Computed values

BaCa2O3 [P-3m1] was studied in HSE06, where its theoretical bandgap equals 3.9 eV.
HfZr3Sn4O12 [Pc] was studied in r2SCAN, where its volume per atom equals 14 Å³ per atom.
Pd5Tl(001) surface [C2/m] (slab: large) was studied in RPBE, where its RPBE adsorption energy of H equals 0.01 eV, its RPBE adsorption energy of S equals -0.12 eV and its hydrogen adsorption energy minus sulfur adsorption energy calculated with the RPBE functional equals 0.13 eV.
Within r2SCAN+rVV10, Ca8Cd7As6Se6(001) surface [Pm] is found to have a γ_surf of 0.6 J/m².
Within r2SCAN, Hf35TlSn3GeC28Sb10 [P3] is found to have a rigidity modulus of 52 GPa and a Young's modulus (Y) of 127 GPa.
CaLaAl3O7 [P21] was studied in r2SCAN, where its mass per unit volume equals 3.93 g/cc, its decomposition energy ΔEd (compound minus competing phases) equals 10 meV per atom and its cohesive energy per atom equals 6.49 eV atom⁻¹.
Within r2SCAN, Fe2Pd6Cu [P-31m] is found to have a net magnetization of 0.9 μ_B/atom.
A H interstitial defect in CuSnI3 [R-3] was studied in r2SCAN+rVV10, against HSE06's band edges, where its energy of the defect's acceptor level (E_VBM = 0) equals 1.33 eV, its energy separation between the deepest defect level and the nearest band edge equals 1.33 eV and its H⁺ interstitial formation energy at the valence band edge equals 0.64 eV.
Within an estimate of Ce³⁺'s light (r2SCAN+U ΔSCF and a learned potential's force constants, scaled to measurement), LiBaMgAlGeN4 [I-4] (site: Ba1) is found to have an estimated Eem (Ce³⁺, 5d→4f) of 1.94 eV.
Within r2SCAN+rVV10, Al12C5S8 [I-4] is found to have a volume per atom of 16 Å³ per atom.
Within r2SCAN, Ta9Au2(0001) surface [R-3m] is found to have a γ_surf of 2.2 J/m².
Within r2SCAN+rVV10, Ni4Ga3Sb [R3] is found to have a B0 of 143 GPa.
Within r2SCAN, V5Ge3 [I4/mcm] (face: (0 0 1)) is found to have a proportion of the equilibrium crystal habit covered by {001} faces of 3 %.
Within HSE06, K2ZrGe2O7 [C2/c] is found to have a theoretical bandgap of 6.0 eV.
Rb2CdSnS4 [C2/c] was studied in HSE06, where its theoretical smallest direct band-gap energy Eg,dir equals 2.56 eV and its theoretical fundamental gap including spin–orbit effects equals 2.56 eV.
BaRuO3 [P63/mmc] was studied in r2SCAN, where its enthalpy of formation equals -2.0 eV atom⁻¹.
Within r2SCAN+rVV10, Nb4Mo10P7S14 [P321] is found to have a mass per unit volume of 5.44 g/cc, a decomposition energy ΔEd (compound minus competing phases) of 36 meV per atom, a cohesive energy per atom of 5.38 eV atom⁻¹ and a density of states at the Fermi level of 0.24 per eV per atom.
β-SnSe was studied in HSE06, where its theoretical bandgap equals 0.5 eV. Experiment gives SnSe (Pnma) a band gap of 0.9 eV (approximate).
RaB2O4 [Pnnm] was studied in HSE06, where its theoretical smallest direct band-gap energy Eg,dir equals 6.50 eV.
Y4Bi3Sb [Pm-3m] was studied in r2SCAN+rVV10, where its B0 equals 62 GPa.
Within r2SCAN, LiZn2AlS4 [Pc] is found to have a self-trapping energy of the hole polaron of 0.07 eV and an energy of the self-trapped hole level above the valence band maximum of 0.76 eV.
LiCuMg2Te2I2 [P-421m] was studied in HSE06, where its volume per atom equals 32 Å³ per atom.
Within r2SCAN+rVV10, CsSi3P2 [C2/m] is found to have a Wulff-averaged surface energy of 0.56 J/m², a percentage of total facet area from the dominant form in the equilibrium morphology of 50 %, a Wulff shape flatness of 2.25, a particle elongation (Gibbs–Wulff construction) of 1.11, a Wulff shape sphericity Ψ of 0.80 and an energy of formation of a 5 nm nanocrystal of -0.217 eV atom⁻¹.
Within HSE06, CsThAgPo3 [Cmmm] is found to have a theoretical smallest direct band-gap energy Eg,dir of 1.48 eV and a theoretical fundamental gap including spin–orbit effects of 0.89 eV.